cesium hexachloroplumbate(IV) (100) grown on boron phosphide (100) was studied in r2SCAN+rVV10 with HSE06 band edges, where its valence offset (film less substrate) equals -1.43 eV and its conduction offset (film less substrate) equals -0.961 eV. P63/mmc NbSe2(0001) on Fm-3m CeO2(111) was studied in r2SCAN+rVV10, where its shortest distance across equals 3.03 Å and its interface dipole equals 0.140 eV.